DFT results

Calculations on Nb8Hf [I4/mmm] (on the lattice of Nb8V) with r2SCAN (remark: without LO-TO splitting) yield a top optical phonon of 229 cm-1.